DFT results

When Sc3AlN (space group Cmmm) is calculated with MACE-MPA-0 (machine-learned potential), the lowest zone-centre optic mode frequency (negative when imaginary) is 116.1 cm^-1.

We ran PET-OMAD-S (machine-learned potential) on Al6P3AsSb2 (space group P3m1) and found that its lowest zone-centre optic mode frequency (negative when imaginary) is 37.39 cm^-1, its lattice thermal conductivity at 300 K, averaged over x, y and z is 19.57 W m-1 K-1, its κ_L (⊥ c, 300 K) is 24.07 W m-1 K-1, its lattice thermal conductivity parallel to c (300 K) is 10.55 W m-1 K-1 and its average κ_L at 300 K (isotopically pure) is 19.75 W m-1 K-1.

When tetragonal Mo1 V1 (space group P4/nmm) is calculated with HSE06, the lowest zone-centre optic mode frequency (negative when imaginary) is 142.6 cm^-1.

When rhombohedral Al3 B1 Ga1 P5 (space group R3m) (under biaxial strain of +2% in the (0001) plane) is calculated with r2SCAN, the lowest zone-centre optic mode frequency (negative when imaginary) is 71.07 cm^-1.

We ran PBEsol on rhombohedral Ba3 O1 S4 Si1 (space group R3m) (cell parameters taken from Ba₃GeS₄O) and found that its lowest zone-centre optic mode frequency (negative when imaginary) is 34.68 cm^-1.

We ran PBEsol on tetragonal Au2 Sn1 Te4 Zn1 (space group I4̄2m) and found that its lowest zone-centre optic mode frequency (negative when imaginary) is 25.39 cm^-1.

We ran r2SCAN+D3(BJ)-ATM on CSbO3 (space group R-3m) and found that its lowest zone-centre optic mode frequency (negative when imaginary) is -159.8 cm^-1, its direction-averaged optical dielectric constant is 5.512, its n_avg (long-wavelength limit, mean over directions) is 2.348 and its birefringence (n_e − n_o) is -0.253.

When K2NiF4-type calcium orthosilicate (under biaxial strain of +2% in the (100) plane) is calculated with r2SCAN+D4, the lowest zone-centre optic mode frequency (negative when imaginary) is 193.2 cm^-1, the direction-averaged optical dielectric constant is 3.497 and the n_avg (long-wavelength limit, mean over directions) is 1.870. Experiment gives unstrained Ca2SiO4 (β (larnite), P21/c) a refractive index of 1.715 (at 589 nm).